Simulation summary

r2SCAN+rVV10 gives BaGaNaSe<sub>3</sub> (space group Pnma) an electron density of states mass of 0.64 m_e, an effective density of conduction states at 300 K of 1.3e+19 per cm³, a distance to the next conduction band of 0.05 eV, a hole mass of 0.59 m_e, a hole density of states mass of 2.0 m_e and an effective density of valence states at 300 K of 6.9e+19 per cm³.
r2SCAN predicts that NbCoB (space group P21/m) has an electrons per atom (filled shells, Nb 4d) of 4.1, a band centre from the Fermi level (filled shells, Nb 4d) of -3.05 eV, an electrons per atom (filled shells, Co 3d) of 7.8, a band centre from the Fermi level (filled shells, Co 3d) of -2.35 eV, an electrons per atom (filled shells, B 2p) of 2.7 and a band centre from the Fermi level (filled shells, B 2p) of -3.59 eV.